{"compound": "Σ43 (761)[-111] symmetric tilt grain boundary in fcc Ir", "method": "r²SCAN", "remark": "this method missed its lab check", "grain boundary energy per unit area [J m-2]": 1.701, "V_xs/A [angstrom]": 0.29}
{"compound": "gaseous SeO2Cl2", "system": "name: dichlorodioxoselenium", "method": "ωB97X-D3(BJ)", "stockholder (Hirshfeld) charge on Se [e]": 0.64, "per-atom O Hirshfeld charge [e]": -0.31, "per-atom Cl Hirshfeld charge [e]": -0.01}
{"compound": "bare TiN(100) slab", "system": "reaction [C6H6N]* + TiCl4 → Cl* + [C6H6N]TiCl3 at a full inhibitor layer of aniline (bound by aniline → C6H6N* + ½ H2; 4.5 per nm²), surface cell area 1.78 nm²", "method": "rev-vdW-DF2//r2SCAN+rVV10", "remark": "not checked against measurements", "overall energy change of reaction from isolated reactants to isolated products [eV]": 0.18}
{"compound": "amorphous In-Ga-Zn-O (In:Ga:Zn = 2:1:1)", "system": "Zn atom (bonded to 4 O; to 5 O without the defect; 2.02 Å from the defect) at an O vacancy (charge 0; the missing O was bonded to 1 In, 1 Ga and 1 Zn; nearest metals Ga at 1.4 Å, In at 1.8 Å, Zn at 2.0 Å, In at 3.6 Å and In at 3.8 Å)", "method": "LAK on r2SCAN geometries", "remark": "such values missed their lab check; a learned potential made the glass; the sign means little, as η is near 1", "C_Q(⁶⁷Zn) [MHz]": -17.2}